{"formula": "LuZn12", "sg": "I4/mmm", "case": "DFT-r2SCAN optimised crystal structure", "xc": "HSE06 + Boltzmann transport with a constant relaxation time", "remark": "the same calculation in r2SCAN missed its lab check on Hall coefficients for a constant mean free path; the mean Hall coefficient's sign depends on the scattering that is assumed", "ordinary low-field Hall coefficient R_H for B ∥ a at 295 K (negative for electrons) [×10⁻¹⁰ m³/C]": -2.46, "295 K low-field ordinary Hall coefficient (B along c, electrons negative, holes positive) [×10⁻¹⁰ m³/C]": 1.26, "295 K ordinary Hall coeff. (low field, avg. over directions, − for electrons, + for holes) [×10⁻¹⁰ m³/C]": -1.22}
{"formula": "LuNiGa4", "sg": "Cmcm", "case": "DFT-r2SCAN optimised structure, a_0 < c_0 < b_0", "xc": "PBEsol + Boltzmann transport with a constant mean free path", "remark": "the same calculation in r2SCAN missed its lab check; so anisotropic that a polycrystal's value can lie far from the mean", "ordinary low-field Hall coefficient R_H for B ∥ a at 295 K (negative for electrons) [×10⁻¹⁰ m³/C]": 1.13, "295 K ordinary Hall coeff. (low field, B along b, − for electrons, + for holes) [×10⁻¹⁰ m³/C]": 3.69, "295 K low-field ordinary Hall coefficient (B along c, electrons negative, holes positive) [×10⁻¹⁰ m³/C]": 2.89, "295 K ordinary Hall coeff. (low field, avg. over directions, − for electrons, + for holes) [×10⁻¹⁰ m³/C]": 2.57}
{"formula": "LaNi2Sn2", "sg": "P4/nmm", "case": "DFT-r2SCAN optimised crystal structure", "xc": "PBEsol + Boltzmann transport with a constant relaxation time", "remark": "the same calculation in r2SCAN missed its lab check on Hall coefficients for a constant mean free path", "ordinary low-field Hall coefficient R_H for B ∥ a at 295 K (negative for electrons) [×10⁻¹⁰ m³/C]": 2.64, "295 K low-field ordinary Hall coefficient (B along c, electrons negative, holes positive) [×10⁻¹⁰ m³/C]": -1.20, "295 K ordinary Hall coeff. (low field, avg. over directions, − for electrons, + for holes) [×10⁻¹⁰ m³/C]": 1.36}
{"formula": "Sr2Au6Ga3", "sg": "R-3c", "case": "DFT-r2SCAN optimised crystal structure", "xc": "r2SCAN + Boltzmann transport with a constant mean free path", "remark": "this method missed its lab check", "ordinary low-field Hall coefficient R_H for B ∥ a at 295 K (negative for electrons) [×10⁻¹⁰ m³/C]": -8.77, "295 K low-field ordinary Hall coefficient (B along c, electrons negative, holes positive) [×10⁻¹⁰ m³/C]": -3.74, "295 K ordinary Hall coeff. (low field, avg. over directions, − for electrons, + for holes) [×10⁻¹⁰ m³/C]": -7.09}
{"formula": "ScPtZn", "sg": "Cmcm", "case": "DFT-r2SCAN optimised structure, a_0 < c_0 < b_0", "xc": "r2SCAN + Boltzmann transport with a constant relaxation time", "remark": "this method missed its lab check on Hall coefficients for a constant mean free path; a component's sign depends on the scattering that is assumed", "ordinary low-field Hall coefficient R_H for B ∥ a at 295 K (negative for electrons) [×10⁻¹⁰ m³/C]": 0.126, "295 K ordinary Hall coeff. (low field, B along b, − for electrons, + for holes) [×10⁻¹⁰ m³/C]": 0.691, "295 K low-field ordinary Hall coefficient (B along c, electrons negative, holes positive) [×10⁻¹⁰ m³/C]": -0.583, "295 K ordinary Hall coeff. (low field, avg. over directions, − for electrons, + for holes) [×10⁻¹⁰ m³/C]": 0.078}
{"formula": "YNb6Sn6", "sg": "P6/mmm", "case": "DFT-r2SCAN optimised crystal structure", "xc": "LAK + Boltzmann transport with a constant mean free path", "remark": "the same calculation in r2SCAN missed its lab check", "ordinary low-field Hall coefficient R_H for B ∥ a at 295 K (negative for electrons) [×10⁻¹⁰ m³/C]": 3.83, "295 K low-field ordinary Hall coefficient (B along c, electrons negative, holes positive) [×10⁻¹⁰ m³/C]": 28.9, "295 K ordinary Hall coeff. (low field, avg. over directions, − for electrons, + for holes) [×10⁻¹⁰ m³/C]": 12.2}
{"formula": "LaRhSn", "sg": "P-62m", "case": "DFT-r2SCAN optimised crystal structure", "xc": "LAK + Boltzmann transport with a constant relaxation time", "remark": "the same calculation in r2SCAN missed its lab check on Hall coefficients for a constant mean free path", "ordinary low-field Hall coefficient R_H for B ∥ a at 295 K (negative for electrons) [×10⁻¹⁰ m³/C]": -1.27, "295 K low-field ordinary Hall coefficient (B along c, electrons negative, holes positive) [×10⁻¹⁰ m³/C]": 7.59, "295 K ordinary Hall coeff. (low field, avg. over directions, − for electrons, + for holes) [×10⁻¹⁰ m³/C]": 1.69}
{"formula": "NaPd3H2", "sg": "Cmmm", "case": "structure optimized with r2SCAN, axes chosen so that b > a > c", "xc": "r2SCAN + Boltzmann transport with a constant relaxation time", "remark": "this method missed its lab check on Hall coefficients for a constant mean free path; the mean Hall coefficient's sign depends on the scattering that is assumed; so anisotropic that a polycrystal's value can lie far from the mean", "ordinary low-field Hall coefficient R_H for B ∥ a at 295 K (negative for electrons) [×10⁻¹⁰ m³/C]": -2.24, "295 K ordinary Hall coeff. (low field, B along b, − for electrons, + for holes) [×10⁻¹⁰ m³/C]": -2.13, "295 K low-field ordinary Hall coefficient (B along c, electrons negative, holes positive) [×10⁻¹⁰ m³/C]": -0.667, "295 K ordinary Hall coeff. (low field, avg. over directions, − for electrons, + for holes) [×10⁻¹⁰ m³/C]": -1.68}
{"formula": "MgIn3", "sg": "Pm-3m", "case": "DFT-r2SCAN optimised crystal structure", "xc": "r2SCAN + spin-orbit coupling + Boltzmann transport with a constant relaxation time", "remark": "the same calculation in r2SCAN missed its lab check on Hall coefficients for a constant mean free path; the mean Hall coefficient's sign depends on the scattering that is assumed", "low-field Hall coefficient R_0 at T = 295 K [×10⁻¹⁰ m³/C]": -0.224}
{"formula": "La11Ni4In9", "sg": "Cmmm", "case": "structure optimized with r2SCAN, axes chosen so that b > a > c", "xc": "r2SCAN + spin-orbit coupling + Boltzmann transport with a constant mean free path", "remark": "the same calculation in r2SCAN missed its lab check; the mean Hall coefficient's sign depends on the scattering that is assumed; may not be converged; so anisotropic that a polycrystal's value can lie far from the mean", "ordinary low-field Hall coefficient R_H for B ∥ a at 295 K (negative for electrons) [×10⁻¹⁰ m³/C]": -0.961, "295 K ordinary Hall coeff. (low field, B along b, − for electrons, + for holes) [×10⁻¹⁰ m³/C]": -1.91, "295 K low-field ordinary Hall coefficient (B along c, electrons negative, holes positive) [×10⁻¹⁰ m³/C]": 18.7, "295 K ordinary Hall coeff. (low field, avg. over directions, − for electrons, + for holes) [×10⁻¹⁰ m³/C]": 5.29}
{"formula": "ZrRuP", "sg": "Pnma", "case": "r2SCAN-optimized geometry with lattice parameters b < a < c", "xc": "r2SCAN + Boltzmann transport with a constant mean free path", "remark": "this method missed its lab check; the bands' parts of the mean Hall coefficient nearly cancel, so unequal scattering could change even its sign", "ordinary low-field Hall coefficient R_H for B ∥ a at 295 K (negative for electrons) [×10⁻¹⁰ m³/C]": -0.967, "295 K ordinary Hall coeff. (low field, B along b, − for electrons, + for holes) [×10⁻¹⁰ m³/C]": 0.614, "295 K low-field ordinary Hall coefficient (B along c, electrons negative, holes positive) [×10⁻¹⁰ m³/C]": -0.124, "295 K ordinary Hall coeff. (low field, avg. over directions, − for electrons, + for holes) [×10⁻¹⁰ m³/C]": -0.159}
{"formula": "ZrAuGa", "sg": "P-6m2", "case": "r2SCAN structure", "xc": "HSE06 + Boltzmann transport with a constant mean free path", "remark": "the same calculation in r2SCAN missed its lab check; the mean Hall coefficient's sign depends on the scattering that is assumed", "ordinary low-field Hall coefficient R_H for B ∥ a at 295 K (negative for electrons) [×10⁻¹⁰ m³/C]": -25.8, "295 K low-field ordinary Hall coefficient (B along c, electrons negative, holes positive) [×10⁻¹⁰ m³/C]": 27.3, "295 K ordinary Hall coeff. (low field, avg. over directions, − for electrons, + for holes) [×10⁻¹⁰ m³/C]": -8.13}
{"formula": "C14 Laves phase BaMg2", "case": "DFT-r2SCAN optimised crystal structure", "xc": "r2SCAN + spin-orbit coupling + Boltzmann transport with a constant mean free path", "remark": "the same calculation in r2SCAN missed its lab check; so anisotropic that a polycrystal's value can lie far from the mean", "ordinary low-field Hall coefficient R_H for B ∥ a at 295 K (negative for electrons) [×10⁻¹⁰ m³/C]": 6.30, "295 K low-field ordinary Hall coefficient (B along c, electrons negative, holes positive) [×10⁻¹⁰ m³/C]": 7.54, "295 K ordinary Hall coeff. (low field, avg. over directions, − for electrons, + for holes) [×10⁻¹⁰ m³/C]": 6.71}
{"formula": "CsAuCl3", "sg": "Pm-3m", "case": "DFT-r2SCAN optimised crystal structure", "xc": "r2SCAN + spin-orbit coupling + Boltzmann transport with a constant relaxation time", "remark": "the same calculation in r2SCAN missed its lab check on Hall coefficients for a constant mean free path; without dispersion, so weakly bound layers or chains may lie too far apart", "low-field Hall coefficient R_0 at T = 295 K [×10⁻¹⁰ m³/C]": 5.85}
{"formula": "ScOsB2", "sg": "Pnma", "case": "r2SCAN-optimized geometry with lattice parameters b < a < c", "xc": "r2SCAN + Boltzmann transport with a constant relaxation time", "remark": "this method missed its lab check on Hall coefficients for a constant mean free path", "ordinary low-field Hall coefficient R_H for B ∥ a at 295 K (negative for electrons) [×10⁻¹⁰ m³/C]": -18.6, "295 K ordinary Hall coeff. (low field, B along b, − for electrons, + for holes) [×10⁻¹⁰ m³/C]": 0.476, "295 K low-field ordinary Hall coefficient (B along c, electrons negative, holes positive) [×10⁻¹⁰ m³/C]": 0.763, "295 K ordinary Hall coeff. (low field, avg. over directions, − for electrons, + for holes) [×10⁻¹⁰ m³/C]": -5.78}
{"formula": "SrRh6As4", "sg": "P-6m2", "case": "DFT-r2SCAN optimised crystal structure", "xc": "r2SCAN + Boltzmann transport with a constant relaxation time", "remark": "this method missed its lab check on Hall coefficients for a constant mean free path; a component's sign depends on the scattering that is assumed", "ordinary low-field Hall coefficient R_H for B ∥ a at 295 K (negative for electrons) [×10⁻¹⁰ m³/C]": -1.69, "295 K low-field ordinary Hall coefficient (B along c, electrons negative, holes positive) [×10⁻¹⁰ m³/C]": 0.710, "295 K ordinary Hall coeff. (low field, avg. over directions, − for electrons, + for holes) [×10⁻¹⁰ m³/C]": -0.893}
{"formula": "BaNb4O6", "sg": "P4/mmm", "case": "DFT-r2SCAN optimised crystal structure", "xc": "LAK + Boltzmann transport with a constant mean free path", "remark": "the same calculation in r2SCAN missed its lab check", "ordinary low-field Hall coefficient R_H for B ∥ a at 295 K (negative for electrons) [×10⁻¹⁰ m³/C]": -1.66, "295 K low-field ordinary Hall coefficient (B along c, electrons negative, holes positive) [×10⁻¹⁰ m³/C]": -0.321, "295 K ordinary Hall coeff. (low field, avg. over directions, − for electrons, + for holes) [×10⁻¹⁰ m³/C]": -1.21}
{"formula": "LuCd2", "sg": "P6/mmm", "case": "r2SCAN structure", "xc": "PBEsol + Boltzmann transport with a constant mean free path", "remark": "the same calculation in r2SCAN missed its lab check; the lattice has imaginary phonons at 295 K in one or more functionals; the mean Hall coefficient's sign depends on the scattering that is assumed", "ordinary low-field Hall coefficient R_H for B ∥ a at 295 K (negative for electrons) [×10⁻¹⁰ m³/C]": -1.49, "295 K low-field ordinary Hall coefficient (B along c, electrons negative, holes positive) [×10⁻¹⁰ m³/C]": 2.81, "295 K ordinary Hall coeff. (low field, avg. over directions, − for electrons, + for holes) [×10⁻¹⁰ m³/C]": -0.060}
{"formula": "HgPt2Se3", "sg": "P-3m1", "case": "DFT-r2SCAN optimised crystal structure", "xc": "HSE06 + Boltzmann transport with a constant mean free path", "remark": "the same calculation in r2SCAN missed its lab check; this method found a gap on its coarse mesh, which may be false", "ordinary low-field Hall coefficient R_H for B ∥ a at 295 K (negative for electrons) [×10⁻¹⁰ m³/C]": -13.1, "295 K low-field ordinary Hall coefficient (B along c, electrons negative, holes positive) [×10⁻¹⁰ m³/C]": -43.2, "295 K ordinary Hall coeff. (low field, avg. over directions, − for electrons, + for holes) [×10⁻¹⁰ m³/C]": -23.1}
{"formula": "YNiGe2", "sg": "Cmcm", "case": "DFT-r2SCAN optimised structure, a_0 < c_0 < b_0", "xc": "r2SCAN + spin-orbit coupling + Boltzmann transport with a constant mean free path", "remark": "the same calculation in r2SCAN missed its lab check; a component's sign depends on the scattering that is assumed", "ordinary low-field Hall coefficient R_H for B ∥ a at 295 K (negative for electrons) [×10⁻¹⁰ m³/C]": 5.46, "295 K ordinary Hall coeff. (low field, B along b, − for electrons, + for holes) [×10⁻¹⁰ m³/C]": 2.21, "295 K low-field ordinary Hall coefficient (B along c, electrons negative, holes positive) [×10⁻¹⁰ m³/C]": -0.111, "295 K ordinary Hall coeff. (low field, avg. over directions, − for electrons, + for holes) [×10⁻¹⁰ m³/C]": 2.52}
{"formula": "B2 PdCu", "sg": "Pm-3m", "case": "r2SCAN structure", "xc": "PBEsol + Boltzmann transport with a constant mean free path", "remark": "the same calculation in r2SCAN missed its lab check; the mean Hall coefficient's sign depends on the scattering that is assumed", "low-field Hall coefficient R_0 at T = 295 K [×10⁻¹⁰ m³/C]": 1.70}
{"formula": "La4Rh3", "sg": "I-43d", "case": "DFT-r2SCAN optimised crystal structure", "xc": "PBEsol + Boltzmann transport with a constant mean free path", "remark": "the same calculation in r2SCAN missed its lab check", "low-field Hall coefficient R_0 at T = 295 K [×10⁻¹⁰ m³/C]": -1.70}
{"formula": "B2 ScAl", "sg": "Pm-3m", "case": "DFT-r2SCAN optimised crystal structure", "xc": "HSE06 + Boltzmann transport with a constant relaxation time", "remark": "the same calculation in r2SCAN missed its lab check on Hall coefficients for a constant mean free path", "low-field Hall coefficient R_0 at T = 295 K [×10⁻¹⁰ m³/C]": -1.44}
{"formula": "CaMgPb", "sg": "Pnma", "case": "r2SCAN structure, axes b < a < c", "xc": "PBEsol + Boltzmann transport with a constant mean free path", "remark": "the same calculation in r2SCAN missed its lab check; its Fermi surface is small, so slight doping could change this greatly", "ordinary low-field Hall coefficient R_H for B ∥ a at 295 K (negative for electrons) [×10⁻¹⁰ m³/C]": -37.5, "295 K ordinary Hall coeff. (low field, B along b, − for electrons, + for holes) [×10⁻¹⁰ m³/C]": 4.10, "295 K low-field ordinary Hall coefficient (B along c, electrons negative, holes positive) [×10⁻¹⁰ m³/C]": 42.3, "295 K ordinary Hall coeff. (low field, avg. over directions, − for electrons, + for holes) [×10⁻¹⁰ m³/C]": 2.94}
{"formula": "Heusler MgNi2Sn", "xc": "r2SCAN + Boltzmann transport with electron-phonon scattering", "remark": "this method missed its lab check on Hall coefficients for a constant mean free path", "low-field Hall coefficient R_0 at T = 295 K [×10⁻¹⁰ m³/C]": 0.402, "lattice-scattering-limited Hall mobility at 295 K [cm²/(V s)]": 4.7}
{"formula": "CaIr2B2", "sg": "Fddd", "case": "relaxed using the r2SCAN functional, a the shortest axis and c the longest", "xc": "LAK + Boltzmann transport with a constant mean free path", "remark": "the same calculation in r2SCAN missed its lab check; the mean Hall coefficient's sign depends on the scattering that is assumed; so anisotropic that a polycrystal's value can lie far from the mean", "ordinary low-field Hall coefficient R_H for B ∥ a at 295 K (negative for electrons) [×10⁻¹⁰ m³/C]": 16.9, "295 K ordinary Hall coeff. (low field, B along b, − for electrons, + for holes) [×10⁻¹⁰ m³/C]": 7.33, "295 K low-field ordinary Hall coefficient (B along c, electrons negative, holes positive) [×10⁻¹⁰ m³/C]": -10.7, "295 K ordinary Hall coeff. (low field, avg. over directions, − for electrons, + for holes) [×10⁻¹⁰ m³/C]": 4.53}
{"formula": "tetragonal Mo2B", "sg": "I4/mcm", "case": "DFT-r2SCAN optimised crystal structure", "xc": "r2SCAN + spin-orbit coupling + Boltzmann transport with a constant relaxation time", "remark": "the same calculation in r2SCAN missed its lab check on Hall coefficients for a constant mean free path; the lattice has imaginary phonons at 295 K in one or more functionals", "ordinary low-field Hall coefficient R_H for B ∥ a at 295 K (negative for electrons) [×10⁻¹⁰ m³/C]": -2.13, "295 K low-field ordinary Hall coefficient (B along c, electrons negative, holes positive) [×10⁻¹⁰ m³/C]": -1.67, "295 K ordinary Hall coeff. (low field, avg. over directions, − for electrons, + for holes) [×10⁻¹⁰ m³/C]": -1.98}
{"formula": "D019 MoRh3", "sg": "P63/mmc", "case": "DFT-r2SCAN optimised crystal structure", "xc": "r2SCAN + spin-orbit coupling + Boltzmann transport with a constant relaxation time", "remark": "the same calculation in r2SCAN missed its lab check on Hall coefficients for a constant mean free path", "ordinary low-field Hall coefficient R_H for B ∥ a at 295 K (negative for electrons) [×10⁻¹⁰ m³/C]": 3.05, "295 K low-field ordinary Hall coefficient (B along c, electrons negative, holes positive) [×10⁻¹⁰ m³/C]": 6.71, "295 K ordinary Hall coeff. (low field, avg. over directions, − for electrons, + for holes) [×10⁻¹⁰ m³/C]": 4.27}
{"formula": "In3Te4", "sg": "R-3m", "case": "r2SCAN structure", "xc": "LAK + Boltzmann transport with a constant relaxation time", "remark": "the same calculation in r2SCAN missed its lab check on Hall coefficients for a constant mean free path; without dispersion, so weakly bound layers or chains may lie too far apart; so anisotropic that a polycrystal's value can lie far from the mean", "ordinary low-field Hall coefficient R_H for B ∥ a at 295 K (negative for electrons) [×10⁻¹⁰ m³/C]": -22.4, "295 K low-field ordinary Hall coefficient (B along c, electrons negative, holes positive) [×10⁻¹⁰ m³/C]": -13.7, "295 K ordinary Hall coeff. (low field, avg. over directions, − for electrons, + for holes) [×10⁻¹⁰ m³/C]": -19.5}
{"formula": "NbVP", "sg": "Pnma", "case": "r2SCAN structure, axes b < a < c", "xc": "r2SCAN + Boltzmann transport with a constant mean free path", "remark": "this method missed its lab check", "ordinary low-field Hall coefficient R_H for B ∥ a at 295 K (negative for electrons) [×10⁻¹⁰ m³/C]": -2.88, "295 K ordinary Hall coeff. (low field, B along b, − for electrons, + for holes) [×10⁻¹⁰ m³/C]": -1.00, "295 K low-field ordinary Hall coefficient (B along c, electrons negative, holes positive) [×10⁻¹⁰ m³/C]": -1.06, "295 K ordinary Hall coeff. (low field, avg. over directions, − for electrons, + for holes) [×10⁻¹⁰ m³/C]": -1.65}
{"formula": "BaPb", "sg": "Cmcm", "case": "structure optimized with r2SCAN, axes chosen so that b > a > c", "xc": "HSE06 + Boltzmann transport with a constant relaxation time", "remark": "the same calculation in r2SCAN missed its lab check on Hall coefficients for a constant mean free path; a component's sign depends on the scattering that is assumed; so anisotropic that a polycrystal's value can lie far from the mean", "ordinary low-field Hall coefficient R_H for B ∥ a at 295 K (negative for electrons) [×10⁻¹⁰ m³/C]": -36.7, "295 K ordinary Hall coeff. (low field, B along b, − for electrons, + for holes) [×10⁻¹⁰ m³/C]": 6.56, "295 K low-field ordinary Hall coefficient (B along c, electrons negative, holes positive) [×10⁻¹⁰ m³/C]": -27.9, "295 K ordinary Hall coeff. (low field, avg. over directions, − for electrons, + for holes) [×10⁻¹⁰ m³/C]": -19.4}
{"formula": "Ba3Rh4Ge16", "sg": "I4/mmm", "case": "DFT-r2SCAN optimised crystal structure", "xc": "r2SCAN + spin-orbit coupling + Boltzmann transport with a constant relaxation time", "remark": "the same calculation in r2SCAN missed its lab check on Hall coefficients for a constant mean free path", "ordinary low-field Hall coefficient R_H for B ∥ a at 295 K (negative for electrons) [×10⁻¹⁰ m³/C]": 2.75, "295 K low-field ordinary Hall coefficient (B along c, electrons negative, holes positive) [×10⁻¹⁰ m³/C]": 3.19, "295 K ordinary Hall coeff. (low field, avg. over directions, − for electrons, + for holes) [×10⁻¹⁰ m³/C]": 2.89}